optB88-vdW//rev-vdW-DF2 gives the reaction CH3CHCH* → CH2CHCH* + H* on Si-terminated NiSi2(111) (remark: the same calculation in rev-vdW-DF2 missed its lab check) an intrinsic activation energy of the surface step, from the adsorbed reactant of 1.11 eV.

RPBE//rev-vdW-DF2 predicts that CN_ads → C$_{ads}$ + N_ads on Rh(111) (N precoverage 6.0 nm⁻²) (1.01 nm² cell) (remark: the layer has a lower arrangement that the search missed) has an intrinsic activation energy of the surface step, from the adsorbed reactant of 2.40 eV and a coverage-induced shift of the transition-state energy from its clean-surface value, both relative to the gas phase of 1.34 eV.

r²SCAN+rVV10//rev-vdW-DF2 gives CNH$_2$* → CNH* + H* on the Si-terminated (10$\bar{1}$1) surface of hexagonal MoSi$_2$ (remark: the same calculation in rev-vdW-DF2 missed its lab check; the barrier may be too low, as DFT didn't follow the whole path) an intrinsic activation energy of the surface step, from the adsorbed reactant of 1.13 eV.

RPBE//rev-vdW-DF2 predicts that the reaction Cu(C2H5)* → Cu* + C2H5* on Al-terminated θ-CuAl2(001) has an intrinsic activation energy of the surface step, from the adsorbed reactant of 0.42 eV.

RPBE//rev-vdW-DF2 gives breakdown of CCO already adsorbed on molybdenum (111) into CO* and adsorbed C an intrinsic activation energy of the surface step, from the adsorbed reactant of 0.65 eV.

RPBE//rev-vdW-DF2 predicts that the reaction Ru(acac)2(CO)2* → Ru(acac)(CO)2* + acac* on Ru(0001) precovered with 1.9 acac per nm² (1.59 nm² cell, acac: acetylacetonate) (remark: a lower path may have been missed; DFT didn't follow the whole path; the reactant is unbound in this method, so this means little) has an intrinsic activation energy of the surface step, from the adsorbed reactant of 0.89 eV.

r²SCAN+rVV10//rev-vdW-DF2 gives the reaction CNC(CH3)NCO* → CH3C(N)NC* + CO* on Ir(111) (remark: the same calculation in rev-vdW-DF2 missed its lab check) an intrinsic activation energy of the surface step, from the adsorbed reactant of 0.69 eV.

RPBE//rev-vdW-DF2 gives the dissociation of SiCl$_3$N(C(CH$_3$)(NCH(CH$_3$)$_2$))(CH(CH$_3$)$_2$)* into iPr-amd* and SiCl$_3$* on Si-terminated CoSi$_2$(111) (iPr-amd: N,N'-diisopropylacetamidinate) (remark: a lower, chelated state may have been missed; a lower path, on which other bonds change too, may exist; the reactant is unbound in this method, so this means little) an intrinsic activation energy of the surface step, from the adsorbed reactant of 3.00 eV.

rev-vdW-DF2 predicts that the reaction SiCl$_3$N(CH$_3$)$_2$(a) → SiCl$_2$N(CH$_3$)$_2$(a) + Cl(a) on RhSi(011) in the MnP structure with Si termination (axes b < a < c) (remark: this method missed its lab check) has an intrinsic activation energy of the surface step, from the adsorbed reactant of 0.44 eV and a transition-state energy relative to the gas-phase reactant of -0.58 eV.

rev-vdW-DF2 predicts that the bond-breaking step that turns adsorbed CH$_3$N(C)CH$_2$CH$_2$N(CH$_2$)CH$_3$ into adsorbed CH$_3$N(C)CH$_2$CH$_2$N(CH)CH$_3$ plus hydrogen adatom on Al/Ni-terminated NiAl(110) (remark: this method missed its lab check) has an intrinsic activation energy of the surface step, from the adsorbed reactant of 0.75 eV.

r²SCAN+rVV10//rev-vdW-DF2 gives the reaction Ti(C6H6)2* → Ti(cyclo[CCHCHCHCHCH])(C6H6)* + H* on Si-terminated TiSi(210) (axes b < c < a) (remark: the same calculation in rev-vdW-DF2 missed its lab check) an intrinsic activation energy of the surface step, from the adsorbed reactant of 0.38 eV and a transition-state energy relative to the gas-phase reactant of -0.72 eV.

RPBE//rev-vdW-DF2 gives the reaction SiI2OCH3* → SiIOCH3* + I* on Si-terminated NbSi2(10-12) an intrinsic activation energy of the surface step, from the adsorbed reactant of 0.18 eV.